DFT results

Task: estimate the mBEEF result for Mn1 Ru1 Sn4 (I422) (remark: doubtful: it includes the strain energy of another functional's geometry).
Answer: energy of mixing from MnSn2 and RuSn2 in the I4/mcm structure -50.97 meV/atom